{"formula": "dissociation of adsorbed W(OH)F₄ into adsorbed WOF₄ and H on W(110)", "xc": "RPBE//rev-vdW-DF2", "remark": "this method puts whole depositions too far uphill", "ΔE of reaction with adsorbates at infinite separation [eV]": -0.85}
{"formula": "α-cristobalite SiO₂(101) slab terminated by 4.9 single Si–OH groups per nm² of surface", "case": "etch step (*O)3Sn(OH) + HF(g) + H2O(g) → (*O)3SnF + H2O(g) + H2O(g) (HF replacing OH, with H2O as the proton's relay; Sn in place of the reacting Si atom), 1.63 nm² supercell", "xc": "HSE06-D3(BJ)//r2SCAN+rVV10 with a ωB97M-V cluster correction", "remark": "not checked against measurements", "net energy change from isolated reactants to isolated products [eV]": -0.11, "reaction energy ΔEr (free reactants to adsorbed products, desorption excluded) [eV]": -1.41, "energy to remove the two co-adsorbed product molecules to the gas phase [eV]": 1.30}
{"formula": "reaction Al(Me-amd)Cl* → Al(Me-amd)* + Cl* on Al-terminated θ-CuAl2(001)", "case": "Me-amd: N,N'-dimethylacetamidinate", "xc": "RPBE//rev-vdW-DF2", "remark": "this method puts whole depositions too far uphill", "ΔE of reaction with adsorbates at infinite separation [eV]": 0.52}
{"formula": "dissociation of adsorbed CH₂CHCH into CHCHCH* and H* on Si-terminated CoSi₂(111)", "xc": "RPBE//rev-vdW-DF2", "remark": "not checked against measurements", "ΔE of reaction with adsorbates at infinite separation [eV]": 0.08}
{"formula": "H/Si(001)-(2×1) with ε∥ = +3.0%", "case": "reaction Ge (second layer) + Si (top layer) → Ge (top layer) + Si (second layer) (direct exchange between the top two layers; the two bonded atoms swap places directly, with no adatom or vacancy to help), surface cell area 2.51 nm²", "xc": "r2SCAN+rVV10", "remark": "not checked against measurements", "reaction energy (negative = exothermic) [eV]": 0.13}
{"formula": "step c-[CH(SiH₃)CHCHCHCH](ad) → c-[CH(SiH₂)CHCHCHCH](ad) + H(ad) on the Si-terminated (112) facet of tetragonal-phase MoSi₂", "xc": "RPBE//rev-vdW-DF2", "remark": "not checked against measurements; the surface itself rearranges", "ΔE of reaction with adsorbates at infinite separation [eV]": -0.45}
{"formula": "the reaction CH3C(C)NC* → CH3CC* + CN* on Ni(111)", "xc": "RPBE//rev-vdW-DF2", "remark": "not checked against measurements", "ΔE of reaction with adsorbates at infinite separation [eV]": 0.34}
{"formula": "dissociation of adsorbed C₂H₂ into adsorbed CHC and H on Rh(111)", "xc": "rev-vdW-DF2", "remark": "not checked against measurements", "ΔE of reaction with adsorbates at infinite separation [eV]": 0.27}